Computed values

Formula	Space group	System	Theory	Result
LiCuSc2O2Se2	P-4m2	temperature: 600, bands: hse06, doping: 21	r2SCAN's bands fitted to HSE06's (with spin-orbit coupling)	Eg used (HSE06+SOC, < 0 for band overlap) 2.33 eV
ErZrRu2	Fm-3m	-	r2SCAN+U	atomic volume 18.0 Å³/atom
Rb3ReO5	P-421m	-	r2SCAN0	static εr 10.1
ErScZr2Ru4	P4/mmm	-	r2SCAN meta-GGA	compression modulus 170 GPa